Calculated properties

- clean TiN(100) surface, N atom (bonded to 2 H, and to Ti of the surface) of intact adsorbed NH2, areal coverage of 0.86 per square nanometer: RPBE ΔSCF on r2SCAN+rVV10 geometries (remark: its lab check passed, but had no case like this; the hole is probably overscreened in this small cell) N 1s BE (vs. E<sub>F</sub>, one-point calibration to experiment) 397.62 eV, N 1s core-level shift with respect to the substrate line 0.40 eV
- single gas-phase pair of neutral Co and Rh atoms, unrestricted formalism, lowest electronic state obtained: scalar-relativistic r2SCAN (remark: spin-contaminated, so the true ground state's may differ) number of excess majority-spin electrons at a distance of 1 Å 2, number of excess majority-spin electrons at a distance of 1.1 Å 2, number of excess majority-spin electrons at a distance of 1.2 Å 2
- pristine CoSi<sub>2</sub>(111) terminated by a complete Si–Co–Si triple layer, C atom (bonded to 3 H and Si; one of 3 alike) of intact adsorbed SiMe3(NMe2), areal coverage of 0.91 per square nanometer: RPBE ΔSCF on r2SCAN+rVV10 geometries (remark: its lab check passed, but had no case like this; the hole is probably overscreened in this small cell) C 1s BE (vs. E<sub>F</sub>, one-point calibration to experiment) 284.43 eV
- intermediate in the aqueous oxidation of the Ge-Si bond of GeF3-SiH3 (a cluster model of SiGe) by H2O2, 3 further explicit waters, etchant at 1 mol/L, multistep oxidation; at this point: with the bond broken and nothing in its place: ωB97M-V/SMD//B3LYP-D4 IAO charge on the central Ge atom 1.02 e, intrinsic atomic orbital (IAO) charge of the departing silicon 1.03 e
- ligand-elimination step Ru(CH<sub>2</sub>CHCH<sub>2</sub>)* + H* → Ru* + CH<sub>3</sub>CHCH<sub>2</sub>* on Ru(0001): r2SCAN+rVV10//rev-vdW-DF2 (remark: the same calculation in rev-vdW-DF2 missed its lab check; the saddle is only one stage's, and another may be higher; DFT didn't follow the whole path) activation energy E<sub>a</sub> (reference: reactants adsorbed separately) 1.15 eV
- loss of one Cl atom from adsorbed AlBrCl<sub>2</sub> to the surface, forming AlBrCl* and Cl*, on Al-terminated Al<sub>3</sub>Ta(110): harmonic transition-state theory on r2SCAN+rVV10//rev-vdW-DF2 (remark: the same calculation in rev-vdW-DF2 missed its lab check on barriers) log10(k<sub>f</sub>/s⁻¹) at 200 °C 6.8, log10(k<sub>f</sub>/s⁻¹) at 300 °C 7.9, log10(k<sub>f</sub>/s⁻¹) at 400 °C 8.7, log10 of the reverse rate constant in s⁻¹ at 300 °C, per site at unit coverages 11.9, log10 of the reactive uptake coefficient per gas-surface collision at T = 300 °C 0.0
- PtAl [P213], free-standing 0.95 nm diameter [110] nanowire, 34 atoms per repeat, as Al17Pt17, 300 K, current along the wire: PBEsol + non-self-consistent spin-orbit coupling on rescaled r2SCAN geometries (remark: not checked against measurements; partly reconstructed from the ideal cut; very sensitive to the Fermi level) ballistic conductance G with a rigid -0.2 eV shift of the Fermi level 2.17 G₀, ballistic conductance G with a rigid -0.1 eV shift of the Fermi level 2.12 G₀, ballistic conductance G with a rigid +0.1 eV shift of the Fermi level 1.80 G₀, ballistic conductance G with a rigid +0.2 eV shift of the Fermi level 1.98 G₀
- unmodified copper (100), ordered monolayer of the amine C8H19N (R-NH2 → RNH2*, R = octyl), areal density 5.26 nm⁻², 2-molecule supercell: r2SCAN+rVV10 on rev-vdW-DF2 geometries (remark: this kind of calculation missed its lab check; such changes were mostly too negative) ΔWF upon coating -2.93 eV
- a-InGaZnO (In:Ga:Zn = 1:2:1), Zn atom (bonded to 3 O; to 4 O without the defect; 2.06 Å from the defect) at an O vacancy holding two H (charge +2; as one H on metal and a hydroxyl; the missing O was bonded to 1 Ga and 3 Zn; nearest metals Zn at 1.8 Å, Zn at 1.9 Å, Zn at 2.1 Å, Ga at 2.4 Å and In at 3.4 Å): r2SCAN meta-GGA (remark: not checked against measurements; a learned potential made the glass; without the cell's charged background, about 0.2 eV higher per unit of positive charge; with the core hole its sign may differ) initial-state Zn 1s core-level shift (CLS) from the mean Zn binding energy in the defect-free film 1.05 eV, defect-induced initial-state shift in the Zn 1s binding energy of the same atom 1.07 eV
- bare α-Al2O3(1-102), surface O atom (bonded to 4 Al; 2.1 Å below the surface's top heavy atom; one of 10 alike): r2SCAN ΔSCF on r2SCAN+rVV10 geometries O 1s CEBE (vs. vacuum, calibrated to one measured line) 536.14 eV, O 1s core-level shift with respect to the substrate line 0.12 eV, initial-state O 1s chemical shift referenced to the substrate signal -0.05 eV, final-state component of the O 1s CLS (referenced to the substrate line) 0.17 eV
- unsupported (110) nanosheet comprising 8 cationic layers of orthorhombic Pca21-HfO<sub>2</sub>, c-axis polarization, substitution of 2 Cl for one O on both sides of the slab (1 per side, cell area 36 Å²): one-shot HSE06 on r2SCAN+rVV10 orbitals and geometries (remark: not checked against measurements; the k-mesh can miss a band edge) ionisation energy I (mean of top and bottom faces) 9.02 eV, mean electron affinity of the two faces 3.49 eV, computed bandgap (counting any surface states) 5.5 eV
- a-InGaZnO (In:Ga:Zn = 4:1:1), In atom (bonded to 5 O; 2.44 Å from the defect) at interstitial H (charge -1; as a hydroxyl; nearest metals In at 2.4 Å, In at 2.4 Å, In at 2.5 Å, In at 2.9 Å and Ga at 3.0 Å): LAK on r2SCAN geometries (remark: such values missed their lab check, which had only other elements; a learned potential made the glass; metals trap two of the electrons, and in HSE06 such forms are almost never as stable as charge +1; includes a lasting rearrangement of the glass) C_Q (e²qQ/h) of ¹¹⁵In -251 MHz
- dissociation of adsorbed AlHCl into adsorbed AlH and Cl on Rh(111): harmonic transition-state theory on r2SCAN+rVV10//rev-vdW-DF2 (remark: the same calculation in rev-vdW-DF2 missed its lab check on barriers; the barrier may be far too high, as the path may not begin at the reactant's lowest pose; the slab's lower magnetic state isn't used) log10 of the reverse rate constant in s⁻¹ at 300 °C, per site at unit coverages 9.6
- hexagonal gallium(III) nitride, pair made of a Ga-site vacancy and an As substitutional on N (V<sub>Ga</sub>–As<sub>N</sub>), global-minimum configuration found for each charge state: DD-r2SCAN (remark: not checked against measurements) lowest principal value of the force dipole tensor at defect charge q = -3, Fermi level at the top of the valence band (positive when it dilates the crystal) 13.1 eV, middle of the three eigenvalues of the elastic dipole P, charge state q = -3, Fermi level pinned at the VBM, P > 0 for expansion 16.7 eV, highest elastic dipole principal value for the defect with charge -3, Fermi level at the top of the valence band (expansion positive) 25.3 eV
- bare monoclinic ZrO2(-111), Cl atom (bonded to 2 Zr of the surface; one of 2 alike) of the adsorbed product of the step HfCl3* → HfCl2* + Cl* (earlier: HfCl4 dissociates at its bond to Cl), coverage 0.75 per nm²: r2SCAN+rVV10 (remark: the product may have lower forms) d<sub>min</sub>(Cl_ads–Zr_surf) 2.52 Å, longest Cl–Zr bond length to the surface 3.14 Å, height relative to the topmost heavy atom of the surface before adsorption 0.8 Å
- InGaZnO<sub>4</sub> (amorphous, low density, 4.75 g/cm³), Ga atom (bonded to 4 O at 1.81 to 1.91 Å) (the lower in coupling of 2 such), quenched sample no. 1, free of defects: LAK on r2SCAN geometries (remark: such values missed their lab check; a learned potential made the glass) C_Q (e²qQ/h) of ⁷¹Ga -21.1 MHz
- interstitial H near the interface of amorphous Al2O3 on amorphous In3GaZn2O8, 0.2 Å into the amorphous Al2O3 from interface 2, bonded to 1 O at charge +1, bonded to 1 Ga at charge -1, Fermi level at the VBM of amorphous In3GaZn2O8, against H2 molecules: r2SCAN meta-GGA (remark: one site in one model; not checked against measurements) formation energy for a defect charge of +1 -1.99 eV, formation energy for a defect charge of -1 2.94 eV
- low quartz (silicon dioxide), pair made of F in an interstitial position and an As substitutional on Si (F<sub>i</sub>–As<sub>Si</sub>), charge +1, spin 1/2, about C1 symmetry, nucleus: O with 2 Si at 1.59 to 1.61 Å, 4.11 Å from the atom with the most spin: HSE06 hybrid DFT ¹⁷O Fermi contact term -6.94 MHz, electron–nuclear dipolar coupling constant T for ¹⁷O (A∥ = A<sub>iso</sub> + 2T) -2.21 MHz, quadrupolar coupling constant χ of oxygen-17 -5.15 MHz, EFG asymmetry parameter η 0.26, Voronoi atomic spin population ρ 0.011 electrons, s contribution to the site's PAW-sphere spin magnetisation 0.001 electrons
- substitutional chlorine impurity (Cl_O) in amorphous In-Ga-Zn-O of composition In:Ga:Zn = 2:3:1, O site originally coordinated by two Ga at 1.85 and 2.02 Å and one In at 2.09 Å: HSE06 (relaxed in HSE06) (remark: a learned potential made the glass; not checked against measurements; one site in one model) ΔE for filling V_O with ½Cl<sub>2</sub> (q = 0 → +1, E<sub>F</sub> = E<sub>CBM</sub>, negative if favorable) -1.46 eV, ΔE for filling V_O with ½Cl<sub>2</sub> (q = +2 → +1, E<sub>F</sub> = E<sub>CBM</sub>, negative if favorable) -1.21 eV
- beta-silicon nitride, native Si interstitial (Si<sub>i</sub>), charge +3, spin 1/2, about Cs symmetry, nucleus: N with 4 Si at 1.81 to 1.90 Å, 4.07 Å from the atom with the most spin: HSE06 hybrid DFT ¹⁴N HFC principal value A<sub>ii</sub> (lowest in magnitude) 0.83 MHz, ¹⁴N principal hyperfine coupling constant (middle by magnitude) 0.88 MHz, A(¹⁴N) principal value (largest in magnitude) 1.56 MHz, core-polarization contribution to the ¹⁴N isotropic hyperfine coupling constant -0.16 MHz
- tetragonal dititanium nitride [P4<sub>2</sub>/mnm, tetragonal], V_N–H complex, H coordinated by 6 Ti: r2SCAN meta-GGA (remark: rough, from a coarse k-mesh) relaxation volume 0.4 Å3
- hydrolysis of the Ge-Ge bond in GeH(GeH<sub>3</sub>)<sub>2</sub>-GeH<sub>3</sub> (a cluster model of germanium) in aqueous solution, in neat water with 3 additional explicit waters, direct route without adduct formation: r2SCAN-D4/SMD//B3LYP-D4 (remark: this method missed its lab check; in ωB97M-V/SMD it lies below a neighboring minimum, so is no barrier from that side) Gibbs free energy of the second transition state (H transfer) relative to the separated reactants at 25 °C 149.2 kJ/mol, free energy of the third activated complex (H transfer) relative to the sum of the individual reactant free energies at 25 °C 142.7 kJ/mol
- Ni(CH2CHCH2) adsorbed on Al/Ni-terminated NiAl(110) precovered with 12.8 Al per nm², 0.94 nm² cell: rev-vdW-DF2 total net Bader charge summed over the adsorbate atoms -1.52 e, adsorption-induced work function change -0.31 eV, highest unscaled harmonic adsorbate frequency ω<sub>max</sub> 3117 1/cm
- atomic I adsorbed on Ir(111): detailed balance with unit sticking on r2SCAN+rVV10//rev-vdW-DF2 (remark: the same calculation in rev-vdW-DF2 missed its lab check on binding energies) log10 k<sub>des</sub>(200 °C) in s⁻¹ -21.0, log10 k<sub>des</sub>(300 °C) in s⁻¹ -14.9, log10 k<sub>des</sub>(400 °C) in s⁻¹ -10.6
- the reaction Al(C2H5)Cl2* → Al(C2H5)Cl* + Cl* on Al/Co-terminated CoAl(110): rev-vdW-DF2 (remark: this method puts whole depositions too far uphill) reaction energy E<sub>rxn</sub>, non-interacting separate adsorbates -0.41 eV
- the gas-phase dissociative electron attachment e⁻ + SbOBr2 → SbOBr⁻ + Br: CCSD(T)//ωB97X-D3(BJ) (remark: not checked against measurements) 0 K thermochemical limit for the reaction -0.95 eV
- amorphous oxide of In and Zn in the atomic ratio 1:3, Zn atom (bonded to 4 O; 3.57 Å from the defect) at an O vacancy holding one H (charge -1; as H on metal; the missing O was bonded to 1 In and 3 Zn; nearest metals Zn at 1.5 Å, Zn at 1.8 Å, In at 2.0 Å, Zn at 2.5 Å and Zn at 3.1 Å): r2SCAN meta-GGA (remark: such values missed their lab check; a learned potential made the glass; it may ionize in a larger cell; metals trap two of the electrons, and in HSE06 such forms are almost never as stable as charge +1) ⁶⁷Zn C_Q 15.6 MHz, EFG asymmetry parameter η 0.53
- gaseous Pt(CO)2, name: dicarbonylplatinum: ωB97M-V//ωB97X-D3(BJ) (remark: not checked against measurements) VIE 8.68 eV, vertical first electron affinity 0.67 eV, adiabatic EA 0.83 eV, anion vertical electron detachment energy (VEDE) 0.98 eV
- dissociation of adsorbed CH<sub>3</sub>C(O)<sub>2</sub>CHC(C)O into adsorbed CH<sub>3</sub>C(O)<sub>2</sub>CC(C)O and H on Mo(110): harmonic transition-state theory on RPBE//rev-vdW-DF2 log10(k<sub>f</sub>/s⁻¹) at 200 °C 0.1, log10(k<sub>f</sub>/s⁻¹) at 300 °C 2.4, log10(k<sub>f</sub>/s⁻¹) at 400 °C 4.1, log10 of the reverse rate constant in s⁻¹ at 300 °C, per site at unit coverages 2.9
- a-InGaZnO (In:Ga:Zn = 2:1:2), Zn atom (bonded to 4 O; 3.37 Å from the defect) at interstitial H (charge -1; as H on metal; nearest metals Zn at 1.8 Å, In at 1.9 Å, Zn at 2.4 Å, In at 3.3 Å and Zn at 3.4 Å): HSE06 on r2SCAN geometries (remark: such values missed their lab check; a learned potential made the glass; usually not the lowest form at this charge) ⁶⁷Zn C_Q 17.1 MHz
- O-covered W(110) at a coverage of 14.2 O atoms/nm², starting from the clean surface, removal of one surface atom as WO2(g), surface area of 0.85 nm² per cell: rev-vdW-DF2//r2SCAN+rVV10 (remark: not checked against measurements; an upper bound) removal energy at the easiest site found, with any ligands taken from the surface 9.06 eV
- a bilayer of α-In2Se3 (fourfold side up) on α-In2Se3 (fourfold side down) sliding from AbBcA BaCcB to AbBcA CbAaC stacking, at +4% biaxial strain, sites lettered from the bottom, anions in capitals: r2SCAN+rVV10 (remark: not checked against measurements) 2D elastic coefficient C11 for an individual layer 56.5 N/m, 2D elastic coefficient C12 for an individual layer 22.7 N/m